{"formula": "MoWO6", "sg": "P21", "xc": "r²SCAN+U+rVV10", "net spin moment [μB/atom]": 0.00}
{"formula": "TcNb10Bi4TeO36", "sg": "P-1", "xc": "r²SCAN", "remark": "the magnetic order is undecided", "net spin moment [μB/atom]": 0.06}